| Formula | System | Method | Remark | Transition level above valence band of amorphous La2O3 (+2/+1) [eV] |
|---|---|---|---|---|
| an O vacancy near the interface of amorphous La2O3 on amorphous SiO2 | 2.2 Å into the amorphous La2O3 from interface 2, at a site bonded to 4 La | HISS | one site in one model; a nearby site is lower; a lower state of another sort isn't counted; not converged with the cell's size; a lower structure may be missing; the same calculation in HSE06 missed its lab check | 4.28 |